Calculated properties

With r²SCAN, we obtain for Mg substituting for Cd in CdHg2STe2 (space group Cm) (1 in 6) a ΔE_sub of -1.30 eV.